{"formula": "L12 CoPt3", "case": "chromium substitutional on cobalt, 1 in 8", "xc": "DFT-PBEsol", "unit-cell parameter a [angstrom]": 3.836, "average distance from the impurity site to the 12 nearest atoms [angstrom]": 2.714, "relative variation of the volume per atom [%]": 0.446}
{"formula": "CaPbTe2", "sg": "P4/mmm", "xc": "DFT-PBEsol", "elastic stiffness constant C44 [GPa]": 13.26, "ν_VRH": 0.267, "longitudinal sound velocity vl (polycrystalline) [km s⁻¹]": 3.417, "speed of sound (shear waves, polycrystal) [km s⁻¹]": 1.927, "Debye temperature ΘD from the average sound velocity [K]": 199.9}
{"formula": "Ta3WMo", "sg": "C2/m", "case": "(001) surface plane, 11.1 Å film", "xc": "DFT-HSE06", "computed bandgap [eV]": 0.0}
{"formula": "GeC (germanium carbide)", "sg": "P2/m", "case": "isolated sheet, 2 layers", "xc": "r2SCAN+D3(BJ)", "workfunction [eV]": 4.4}
{"formula": "CdO", "sg": "Fm-3m", "xc": "HSE06+D3(BJ)", "computed bandgap [eV]": 0.9, "expt.": "band gap 0.8 eV (rock-salt, 298 K, indirect)"}
{"formula": "Ni2PtF8", "sg": "C2/m", "xc": "DFT-PBEsol", "remark": "not the ground state", "wavenumber of the lowest-lying optical phonon at the Brillouin zone centre (negative if imaginary) [cm-1]": 67.65}
{"formula": "Ag2SiTe3", "sg": "P21/c", "xc": "DFT-r2SCAN", "electron effective mass m* [m_e]": 0.49}
{"formula": "ZrNi3Si2", "sg": "P6/mmm", "case": "titanium substitutional on zirconium, 1 in 6", "xc": "MGGAC", "DOS within ~0.4 eV of EF [states/eV per atom]": 0.464, "near-EF spin polarization [%]": -2.26, "net spin magnetic moment per cell [μ_B]": 10.65, "maximum atom-resolved spin moment [μ_B]": 1.031}
{"formula": "Sc3S4", "sg": "Cmmm", "case": "phosphorus substitutional on sulfur (4-fold site), 12.5% P", "xc": "DFT-r2SCAN", "unit-cell parameter a [angstrom]": 7.464, "b-axis lattice constant [angstrom]": 10.25, "unit-cell edge length c [angstrom]": 3.707, "average distance from the impurity site to the 4 nearest atoms [angstrom]": 2.554, "relative variation of the volume per atom [%]": 1.253}
{"formula": "RhPdGa", "sg": "I4mm", "case": "cobalt substitutional on palladium, 1 in 9", "xc": "DFT-PBEsol", "ΔE_sub [eV]": 1.0}
{"formula": "HfNi3Zn2", "sg": "P-3m1", "case": "(10-10) surface plane, 3.6 Å film", "xc": "DFT-PBEsol", "workfunction [eV]": 3.6}
{"formula": "CdAs2 (cadmium diarsenide)", "sg": "I4122", "case": "iridium substitutional on cadmium, 1 in 8", "xc": "DFT-r2SCAN", "ΔE_sub [eV]": 2.2}
{"formula": "Na2SO3 (sodium sulfite)", "sg": "P-3", "xc": "DFT-HSE06", "computed width of the largest electronic gap close to EF [eV]": 6.457, "computed gap between the highest occupied and lowest unoccupied levels [eV]": 6.457}
{"formula": "U3Pd2PtIn3", "sg": "P-6", "xc": "MACE-MPA-0 (machine-learned potential)", "speed of sound (shear waves, polycrystal) [km s⁻¹]": 1.591, "Debye temperature ΘD from the average sound velocity [K]": 190.6}
{"formula": "AuCu2Zn", "sg": "Pmmm", "xc": "DFT-r2SCAN", "DOS within ~0.4 eV of EF [states/eV per atom]": 0.274}
{"formula": "Ti3TaC2N2", "sg": "R-3m", "case": "neutral H interstitial, 32-atom cell", "xc": "DFT-HSE06", "DOS within ~0.4 eV of EF [states/eV per atom]": 0.282}
{"formula": "PbO2 (lead dioxide)", "sg": "I4/m", "xc": "rSCAN", "remark": "doubtful: it includes the strain energy of another functional's geometry", "ΔHf [eV atom⁻¹]": -1.0, "expt.": "PbO2 (plattnerite, P42/mnm): formation enthalpy -277.4 kJ/mol (298.15 K)"}
{"formula": "Hf4InN", "sg": "P2/m", "case": "Sn substituting for Hf (site 3 of 5), 12.5% Sn", "xc": "DFT-r2SCAN", "unit-cell parameter a [angstrom]": 5.490, "b-axis lattice constant [angstrom]": 3.255, "unit-cell edge length c [angstrom]": 12.81, "average distance from the impurity site to the 12 nearest atoms [angstrom]": 3.197, "relative variation of the volume per atom [%]": 1.268}
{"formula": "Ni3Al", "sg": "P63/mmc", "case": "(10-10) surface, 8.7 Å film", "xc": "DFT-PBEsol", "surface energy σ [J m-2]": 2.2}
{"formula": "C15 YbFe2", "case": "neutral missing ytterbium atom, 24-atom cell", "xc": "LAK", "remark": "doubtful", "DOS within ~0.4 eV of EF [states/eV per atom]": 0.877}
{"formula": "Ag2GeSSe2", "sg": "Cmc21", "case": "(010) surface plane, 10.7 Å film", "xc": "DFT-HSE06", "CBM depth below vacuum [eV]": 4.3}
{"formula": "ordered BaSe0.25Te0.75", "sg": "Pmmm", "case": "antimony substitutional on tellurium (site 2 of 2), 1 in 12", "xc": "DFT-HSE06", "unit-cell parameter a [angstrom]": 4.875, "b-axis lattice constant [angstrom]": 6.973, "unit-cell edge length c [angstrom]": 9.894, "average distance from the impurity site to the 6 nearest atoms [angstrom]": 3.502, "relative variation of the volume per atom [%]": 0.261}
{"formula": "Fe4Pt5", "sg": "I4/mmm", "case": "(110) surface plane, 22.7 Å film", "xc": "DFT-PBEsol", "computed bandgap [eV]": 0.0}
{"formula": "Pt2Pd3Cu", "sg": "P4/mmm", "xc": "HISS", "volume [Å³/atom]": 14}
{"formula": "HfCoNiSi3", "sg": "R3m", "case": "neutral Co interstitial, 24-atom cell", "xc": "DFT-HSE06", "DOS within ~0.4 eV of EF [states/eV per atom]": 0.195}
{"formula": "Pb5S2I6", "sg": "C2/m", "case": "isolated sheet, 3 layers", "xc": "rVV10", "reciprocal of the direction-averaged inverse hole effective mass [m_e]": 1.316}
{"formula": "Ba3Y2MoO9", "sg": "P-3m1", "case": "neutral missing oxygen atom (6-fold site), 30-atom cell, from the pure elements", "xc": "TM", "remark": "doubtful: it includes the strain energy of another functional's geometry", "ΔEf [eV]": 5.1}
{"formula": "LuCuO3", "sg": "Pnma", "case": "(100) surface plane, 6.1 Å film", "xc": "DFT-r2SCAN", "CBM depth below vacuum [eV]": 5.8}
{"formula": "Cd3S2Te", "sg": "Fdd2", "case": "(010) surface plane, 19.2 Å film", "xc": "DFT-HSE06", "ionization energy [eV]": 6.2}
{"formula": "CdSiP2", "sg": "I-42d", "case": "Sn substituting for Cd, 1 in 8", "xc": "DFT-PBEsol", "computed width of the largest electronic gap close to EF [eV]": 0.393, "computed gap between the highest occupied and lowest unoccupied levels [eV]": 0.000, "expt.": "undoped CdSiP2 (chalcopyrite, I-42d): band gap 2.2 eV (0 K)"}
{"formula": "NbW3Mo", "sg": "Fmm2", "xc": "rev-vdW-DF2", "computed bandgap [eV]": 0.0}
{"formula": "ZrPdGe", "sg": "Cmc21", "xc": "PBEsol+DMFT", "max. long-lived d moment (PM state) [μ_B]": 0.000, "max. d-shell μ_inst [μ_B]": 0.809, "mass enhancement m*/m": 1.010}